Computed values

1. dissociation step SiI₃N(CH₃)₂(a) → N(CH₃)₂(a) + SiI₃(a) on the Si-terminated (101̄1) slab of hexagonal MoSi₂: rev-vdW-DF2 (remark: not checked against measurements; the surface itself rearranges; an adsorbate has partly split) reaction energy with each species adsorbed separately -1.29 eV
2. amorphous SiCN:H with a hydrogen content of 21 at.% (simulation cell Si₄₆N₃₂C₂₆H₂₈), reaction Si-N + H2 → Si-H + H-N of one molecule with one Si-N bond, 3-bond average, typical sites: PBE0-D3(BJ) on r2SCAN+rVV10 geometries (remark: the same calculation in r2SCAN+rVV10 missed its lab check on reaction energies; the glass is a bond-switching model; this glass's gap and easiest reactions may be those of defects; many such bonds gave no path; at some sites the attacked bond doesn't fully break) energy of the product minus that of the free molecule plus the empty glass 1.11 eV
3. surface reaction CHCHCH* → CHCHC* + H* over θ-CuAl₂(101) (Al/Cu termination): RPBE//rev-vdW-DF2 (remark: not checked against measurements; the surface itself rearranges) reaction energy with each species adsorbed separately 0.38 eV
4. amorphous Si₂N₂O with 1.7 × 10¹⁴ NH₂/cm², 3.4 × 10¹⁴ OH/cm² and 3.4 × 10¹⁴ NH/cm², etch step (*N)(*O)2Si(NH2) + HCl(g) → (*N)(*O)2SiCl + NH3(g) (HCl replacing NH2), Si site with initial bond lengths Si-O 1.63, 1.64 Å and Si-N 1.71, 1.72 Å, breaking the 1.71 Å bond, 1.18 nm² cell: r2SCAN+rVV10 (remark: not checked against measurements; its edge-sharing tetrahedra may be unusually reactive; one patch of a glass that a learned potential made; one site of one small amorphous model; the surface is metastable, as it has a lower form) ΔE_rxn with reactants and products at infinite separation -0.41 eV, energy change on forming the adsorbed products from the separated reactants -0.94 eV, desorption energy E_des of the volatile product 0.53 eV
5. N₂H₄* dissociation to 2 NH₂* on the Ru(0001) surface covered with 5.9 C₂H₅ per nm², 1.02 nm² surface supercell: RPBE//rev-vdW-DF2 (remark: not checked against measurements) reaction energy with each species adsorbed separately -1.21 eV
6. reaction NH₂* + O* → NH* + OH* on the Si/Ti-terminated Ti₅Si₃(0001) surface: optB88-vdW//rev-vdW-DF2 (remark: not checked against measurements; the program warned about an electronic state; an adsorbed atom has sunk below the surface) reaction energy with each species adsorbed separately 0.74 eV
7. reaction Hf(N(CH3)2)3(NH3)(Cp)* → Hf(N(CH3)2)3(NH2)(Cp)* + H* on Hf/N-terminated HfN(100): RPBE//rev-vdW-DF2 (remark: this method puts whole depositions too far uphill) reaction energy with each species adsorbed separately -1.35 eV
8. SiH₃CH₃* → CH₃* + SiH₃* on PF₃-precovered (4.3 nm⁻²) Co/Si-terminated CoSi(100), 1.17 nm² surface supercell: r2SCAN+rVV10//rev-vdW-DF2 (remark: not checked against measurements; the slab's lower magnetic state isn't used) reaction energy with each species adsorbed separately -0.13 eV
9. the reaction SiCl2F* → SiClF* + Cl* on Si-terminated HfSi(210) (axes b < c < a): r2SCAN+rVV10//rev-vdW-DF2 (remark: not checked against measurements) reaction energy with each species adsorbed separately -0.10 eV
10. (101)-oriented SiO₂ in the alpha-cristobalite phase with 4.9 surface Cl atoms per nm², etch step (*O)3SiCl + HF(g) + H2O(g) → (*O)2SiClF + *OH + H2O(g) (HF breaking the Si-O back bond, with H2O as the proton's relay), 1.63 nm² supercell: RPBE//r2SCAN+rVV10 (remark: not checked against measurements; the product is barely a minimum) energy change on forming the adsorbed products from the separated reactants 1.22 eV
11. WO₃ (amorphous), reaction W-O + HCl → W-Cl + H-O of one molecule with one W-O bond, minimum encountered when sampling such bonds: r2SCAN+rVV10 (remark: this method missed its lab check on reaction energies; a learned potential made the glass; its cells are open ones, with large voids; the search is unsure in glasses with a metal) energy of the product minus that of the free molecule plus the empty glass -1.27 eV
12. reaction Al(dmap)Cl* → Al(dmap)* + Cl* on Al/Cu-terminated η2-CuAl(001) (axes b < c < a), dmap: 1-dimethylamino-2-propoxide: RPBE//rev-vdW-DF2 (remark: this method puts whole depositions too far uphill) reaction energy with each species adsorbed separately 0.00 eV